Ta (space group Im-3m), Br bound to a monovacancy, nearest neighbors of Br: 11 Ta / RPBE on rescaled r2SCAN geometries (remark: not checked against measurements) / binding energy of interstitial Br to the vacancy (positive if they attract, without zero-point energy): 4.74 eV / binding energy of interstitial Br to the vacancy (positive if they attract, with zero-point energy from r2SCAN): 4.77 eV
TaN (space group P-6m2), Br bound to the N vacancy, Br adjacent to 6 Ta and 8 N / PBEsol on rescaled r2SCAN geometries (remark: not checked against measurements; the small cell strains the interstitial, raising its energy) / binding energy of interstitial Br to the vacancy (positive if they attract, without zero-point energy): 8.50 eV / binding energy of interstitial Br to the vacancy (positive if they attract, with zero-point energy from r2SCAN): 8.50 eV
Ni3Al (space group Pm-3m), Br bound to the Ni vacancy, Br adjacent to 8 Ni and 4 Al / PBEsol on rescaled r2SCAN geometries (remark: not checked against measurements; run without spin, though r2SCAN would give the crystal moments; the small cell strains the interstitial, raising its energy) / binding energy of interstitial Br to the vacancy (positive if they attract, without zero-point energy): 4.53 eV / binding energy of interstitial Br to the vacancy (positive if they attract, with zero-point energy from r2SCAN): 4.56 eV